Q: What does r²SCAN give for MnNb₂ (I4/mmm, No. 139)?
A: The density of states within about 0.2 eV of the Fermi level is 0.479 states/eV per atom and the mean Fermi velocity is 5.914 10⁵ m/s.

Q: What does DD-r²SCANH give for NaAl2S3I (Cm)?
A: The theoretical band gap is 4.5 eV.

Task: estimate the PBEsol result for Al₂GaZnIr₂Ti₃ (Amm2, No. 38).
Answer: elastic Debye temperature 411.6 K

Q: What does LDA give for MgGeTe2 (R-3m) (remark: doubtful: it includes the strain energy of another functional's geometry)?
A: The energy of formation is -0.4 eV per atom.